First-principles data

## GdO8P2V (C2)
r2SCAN+U results
mean atomic volume: 11.9 A^3/atom

## C4H8MnN2O6 (C2/c)
r2SCAN+U+rVV10 results
slope of E_g versus pressure: -22.1 meV/GPa
theoretical bandgap volume deformation potential α_V: 0.35 eV
logarithmic volume derivative of the magnetic moment: 0.01
modulus of hydrostatic compression: 16.0 GPa

## CrMn3O8 (P63mc)
r2SCAN+U shifted to the HSE06 gap results
long-wavelength refractive index: 2.62
ε_∞: 6.87
index of refraction at 589 nm: 3.40
double refraction at long wavelengths: 0.117
589 nm birefringence: 0.435
energy at which direct absorption first reaches 1 per micrometre: 2.10 eV

## Nb2TaV (P4/mmm)
r2SCAN results
⟨q_Bader⟩(Ta): -0.16 e
⟨q_Bader⟩(Nb): 0.00 e
⟨q_Bader⟩(V): 0.16 e

## La2Si4CN6 (Pnma)
r2SCAN results
theoretical density: 5.00 g/cm^3

## CoLaMnP2 (I-4m2)
r2SCAN results
mean La Bader volume: 21.4 Å^3
mean Mn Bader volume: 10.9 Å^3
mean Co Bader volume: 12.2 Å^3
mean P Bader volume: 20.2 Å^3

## Br5IRb2V (Imm2)
r2SCAN+U+rVV10 results
principal EFG component V_zz at the V site: 8.28 ×10²¹ V/m²
asymmetry parameter of the electric field gradient at V: 0.14
V NQCC (absolute value): 10.4 MHz
highest NQR transition frequency for V: 2.23 MHz
principal EFG component V_zz at the I site: 41.8 ×10²¹ V/m²
asymmetry parameter of the electric field gradient at I: 0.16

## Al2La3MoO9 (P-3m1)
r2SCAN+U results
electron effective mass m*: 0.65 m₀

## Ag2HfSn (P4/mmm)
r2SCAN results
density of electronic states at ε_F: 0.37 per eV per atom

## Ag6Ca5Y (Cmmm)
r2SCAN results
bulk elastic modulus: 44 GPa

## PtCu5Zn6 (Immm)
r2SCAN results
ΔE_f: -0.20 eV atom⁻¹

## Br3I4Nb3Se (P3m1)
r2SCAN+rVV10 results
ΔE_f: -0.93 eV atom⁻¹

## SrAuSb (P63/mmc)
r2SCAN+rVV10 results
spectral reflectance R(λ) at 450 nm: 49 %
spectral reflectance R(λ) at 550 nm: 51 %
spectral reflectance R(λ) at 633 nm: 52 %
spectral reflectance R(λ) at 650 nm: 51 %

## Co2Mn5 (R-3m)
r2SCAN results
Mn 3d PDOS at E_F (states/eV/Mn atom): 0.37
Co 3d PDOS at E_F (states/eV/Co atom): 0.18

## SrZn2P2 (P-3m1)
r2SCAN results
bulk elastic modulus: 70 GPa

## Cs2Ag2ZrS4 (P42/mcm)
r2SCAN+rVV10 results
ΔE_f: -1.24 eV atom⁻¹

## HfK2Se2Te (Cmcm)
r2SCAN+rVV10 results
energy above the ground-state hull: 0.0 meV/atom
crystal binding energy relative to isolated atoms: 4.18 eV atom⁻¹
theoretical density: 4.57 g/cm^3
ΔE_f with SOC: -1.436 eV atom⁻¹

## GaPd4Sn3Sr2 (P-4m2)
r2SCAN results
Sr 4d PDOS at E_F (states/eV/Sr atom): 0.51
Pd 4d PDOS at E_F (states/eV/Pd atom): 0.26
Ga 4s PDOS at E_F (states/eV/Ga atom): 0.054
Ga 4p PDOS at E_F (states/eV/Ga atom): 0.62
Sn 5s PDOS at E_F (states/eV/Sn atom): 0.053
Sn 5p PDOS at E_F (states/eV/Sn atom): 0.61

## CoN3Sr (Cmcm)
r2SCAN results
principal EFG component V_zz at the Sr site: 3.90 ×10²¹ V/m²
asymmetry parameter of the electric field gradient at Sr: 0.43
Sr NQCC (absolute value): 28.8 MHz
highest NQR transition frequency for Sr: 4.72 MHz
principal EFG component V_zz at the Co site: -1.89 ×10²¹ V/m²
asymmetry parameter of the electric field gradient at Co: 0.01

## AsGeS2Th4 (P2/m)
r2SCAN+rVV10 results
bare Drude plasma energy: 4.13 eV
smallest principal Drude plasma energy ħω_p: 4.01 eV
energy of the lowest-lying plasmon: 13.68 eV
solar absorptance of an opaque sample: 46 %
T_vis of a 10 nm film: 51 %
spectral width of the indefinite-permittivity range: 0.00 eV

## Y2Ni2Au (P4/mbm)
r2SCAN results
mean atomic volume: 18.8 A^3/atom

## C4H6CdO2S4 (C2/c)
HSE06 results
theoretical bandgap energy: 3.36 eV

## Ba2PtCu6Ga (R-3m)
r2SCAN results
worst-axis ρ_0λ: 23.1 ×10⁻¹⁶ Ω m²

## Hf2KS4 (P2/m)
r2SCAN+rVV10 results
Hf 5d PDOS at E_F (states/eV/Hf atom): 0.79
S 3p PDOS at E_F (states/eV/S atom): 0.096

## NiPtIrO6 (P-31c)
r2SCAN+U results
per-atom electron population of the occupied Ni(3d) states: 8.2
band center ε_3d − E_F of occupied Ni states: -3.49 eV
per-atom electron population of the occupied Pt(5d) states: 7.5
band center ε_5d − E_F of occupied Pt states: -4.27 eV
per-atom electron population of the occupied Ir(5d) states: 6.2
band center ε_5d − E_F of occupied Ir states: -4.81 eV

## GeMgO6Y2 (R-3)
r2SCAN shifted to the HSE06 gap results
energy at which direct absorption first reaches 1 per micrometre: 6.84 eV
theoretical E_onset − E_g: 0.08 eV
energy at which direct absorption first reaches 10 per micrometre: 7.24 eV
absorption coefficient at 589 nm from direct transitions: 0.00 per μm
ideal solar conversion efficiency of a 0.5 micron thick PV cell without phonon-assisted absorption: 0.0 %

## K3O6PdSr2 (C2/m)
r2SCAN results
μ_Pd: 0.31 μ_B

## Cs2F2H2Sr (I4/mmm)
r2SCAN+rVV10 shifted to the HSE06 gap results
index of refraction at 589 nm for light polarized perpendicular to the c-axis: 1.62
refractive index for 589 nm light polarised parallel to the c-axis: 1.63

## FeGe2O4 (Imma)
r2SCAN+U results
maximum integrated spin magnetization within an atomic sphere: 3.36 μ_B

## InMg3Sc4 (I4/mmm)
r2SCAN results
interband ε_2 at 3 eV: 8.0
interband ε_2 at 5 eV: 9.0

## Ag7MgF12 (R-3)
r2SCAN results
Ag 4d PDOS at E_F (states/eV/Ag atom): 0.55
F 2p PDOS at E_F (states/eV/F atom): 0.15

## Ga12LaRh6 (R-3m)
r2SCAN results
mean ε2 over 800–2500 nm (interband only, no Drude term): 37